Pt2GeSi in Cm, monoclinic
functional: DFT (LDA)
ρ: 13.35 g/cm³
mean nearest-neighbour (NN) spacing: 2.428 Å
lattice parameter a: 11.94 Å
lattice parameter b: 7.263 Å
c lattice constant: 5.633 Å
lattice parameter β (conventional cell): 90.22 °

Ti2CoNiSi2 in Pmn21, orthorhombic, (100) surface, slab thickness = 3.7 Å
functional: DFT-PBE
work function Φ: 4.53 eV

BiSbTe3 in R3m, rhombohedral, 2D slab, 1-layer slab
functional: PBE+D3(BJ)
ionization potential (IP): 5.09 eV

GaAl4As5 in Cm, monoclinic
functional: HSE06@PBE
computed direct band gap: 2.404 eV